Simulation summary

At the HSE06 level, Cs2NbF6 (P-3m1) shows a calculated E_g of 2.39 eV.
According to r²SCAN, Fe13Ag3 (P4/mmm) has a ρ_calc of 8.42 g/cm^3, a decomposition energy ΔE_d (compound minus competing phases) of 255 meV per atom, a crystal binding energy relative to isolated atoms of 4.07 eV/atom and a density of states at the Fermi level of 0.86 per eV per atom.